Crystal; Case; Theory; Remark; Total spin magnetic moment (q = -1) [μB]; Shortest bond distance from the C atom, to a neighboring C, charge state -1 [Å]; Atomic charge of C in the intrinsic atomic orbital basis, charge state -1 [e]; Hirshfeld spin moment of the C atom carrying the most spin, charge state -1 [μB]
near-interface C interstitial in the nitrided SiO2/4H-SiC(11-20) stack; 7.3 Å into the 4H-SiC from interface 2, bonded to 1 C + 2 Si at charge +2, bonded to 1 C + 3 Si at charge -2; HSE; one site in one model; 1; 1.412; -0.71; 0.36